Ca2In6SiGe in Amm2 by PET-OMat-S (machine-learned potential) (remark: without LO-TO splitting) → highest zone-center phonon 286 cm⁻¹